When polar Pca2₁ ZrO2 containing Al on 6.25% of cation sites together with compensating O-site vacancies on 1.56% of O sites (uniform cation-plane-crossing switching path through Pbcm (oxygen crosses), (111) film, ε_biax = -1%, one quasirandom Zr30Al2O63 cell) is calculated with LDA (remark: the same calculation in r2SCAN+rVV10 missed its lab check; the polar phase is strongly distorted; real films switch at far lower fields), the forward-switching intrinsic E_c, from the steepest gradient of the energy–polarization path is 16.1 MV/cm and the backward intrinsic coercive field (maximum-slope estimate from the switching path) is 13.7 MV/cm.